Calculated properties

| formula | symmetry | system | functional | result |
|---|---|---|---|---|
| Zn4Mg4Ba3 | I-42m | Ba-site K (K_Ba), substitution level 1/9 | vdW-DF-C09 | density of states within about 0.4 eV of the Fermi level 0.767 states/eV per atom |
| CdRb2F4 | I4/mmm | - | r2SCAN+rVV10 | volume 18.9 Å³ per atom |
| Zn2Au3Cu3Y8 | I4/mmm | - | BEEF-vdW | calculated band gap 0.00 eV |
| Ir | R-3m | (11-20) surface, 10.8 Å film | SG4 | density of states within about 0.2 eV of the Fermi level 1.202 states/eV per atom |